DFT results

At the r2SCAN level, MoAl5 on top of 6H-SiC(0001) shows an interface energy of 1.71 J/m².

At the r²SCAN+rVV10 with HSE06 band edges level, Fd-3m Ge(100) on F-43m ErNiSb(100) (remark: 4f levels left out) shows a valence offset (film less substrate) of 0.16 eV and a conduction offset (film less substrate) of 0.44 eV.

According to r²SCAN with HSE06 band edges, Pd2Ga on Ge(001) (remark: this method failed its lab check) has an electron barrier of 0.58 eV and a hole barrier of 0.07 eV.

At the HSE06 level, cubic CdS(100)/InAs(100), fit 4 shows a valence offset (film less substrate) of -1.05 eV.

According to r²SCAN+rVV10 with HSE06 band edges, the 1T-TaSe2–monolayer GaSe interface (remark: this method failed a lab check: a barrier's change between two contacts, against spectra) has an electron barrier of 1.584 eV and a hole barrier of 1.404 eV.

At the r²SCAN+rVV10 with HSE06 band edges level, Pt2Si3(10-10) on HfSe3(101) (remark: this method failed a lab check: a barrier's change between two metals on one substrate) shows an electron barrier of 0.83 eV and a hole barrier of 0.00 eV.

At the r2SCAN level, the AlGaAs2–Sc0.5Si0.5O1.07N0.46 interface (remark: a learned potential made the glass; this method failed its lab check) shows an insulator density of 3.062 g/cm³ and an insulator's optical permittivity of 3.646.

At the r2SCAN level, the ZrO2/crystalline W3AlN4 interface (remark: a learned potential made the glass) shows a work function of the parted electrode of 4.441 eV and a unrelaxed work of separation of 2.074 J/m².